Computed values

| Formula | System | Method | Remark | Result |
|---|---|---|---|---|
| amorphous mixed oxide of indium, gallium and zinc in the atomic proportions 1:2:1 | In atom (with a share of the trapped electrons; neighbours O at 2.17, 2.22, 2.35 and 2.37 Å; nearest metal Ga at 2.65 Å; 4.55 Å from the defect) at interstitial H (charge -1; as a hydroxyl; nearest metals Ga at 2.3 Å, Zn at 2.3 Å, In at 2.6 Å, Ga at 2.8 Å and Ga at 3.0 Å) | HSE06 on r²SCAN geometries | such values missed their lab check, which had only other elements; a learned potential made the glass; it may ionize in a larger cell; metals trap two of the electrons, and in HSE06 such forms are almost never as stable as charge +1 | ¹¹⁵In quadrupolar coupling constant C_Q -400 MHz; quadrupolar asymmetry 0.26 |
| underdense amorphous InGaZnO4 of density 5.24 g/cm³ | In atom (bonded to 5 O; 3.60 Å from the defect) at an O vacancy holding two H (charge +2; as one H on metal and a hydroxyl; the missing O was bonded to 2 Ga and 1 Zn; nearest metals Ga at 1.9 Å, Ga at 1.9 Å, Zn at 2.6 Å, In at 3.6 Å and Ga at 3.8 Å) | LAK on r²SCAN geometries | such values missed their lab check, which had only other elements; a learned potential made the glass | ¹¹⁵In quadrupolar coupling constant C_Q 192 MHz |
| amorphous mixed oxide of indium, gallium and zinc in the atomic proportions 2:1:1 | In atom (bonded to 6 O; 2.99 Å from the defect) at interstitial H (charge +1; as a hydroxyl; nearest metals In at 2.4 Å, In at 2.5 Å, Ga at 2.6 Å, In at 2.8 Å and In at 3.0 Å) | LAK on r²SCAN geometries | such values missed their lab check, which had only other elements; a learned potential made the glass | ¹¹⁵In quadrupolar coupling constant C_Q -175 MHz |
| amorphous mixed oxide of indium, gallium and zinc in the atomic proportions 4:1:1 | In atom (bonded to 5 O at 2.02 to 2.29 Å), defect-free, quenched sample 1 | LAK on r²SCAN geometries | such values missed their lab check, which had only other elements; a learned potential made the glass | ¹¹⁵In quadrupolar coupling constant C_Q -241 MHz |